DFT (LDA) gives VMo3Ge4Si4 (Imm2, no. 44) ((001) biaxial strain, ε = -1.2%) a D(E) averaged from about 0.4 eV below to about 0.4 eV above E_F of 0.301 states/eV per atom.